At the SevenNet-l3i5+D3(BJ) (machine-learned potential) level, Hf2SnS4Se2 (P3m1) (remark: without LO-TO splitting) shows a top zone-centre optical mode of 327 1/cm.

According to HSE06+D3(BJ), P4SO6 (P21/c) (at 3 GPa) (remark: without LO-TO splitting) has a top zone-centre optical mode of 1020 1/cm.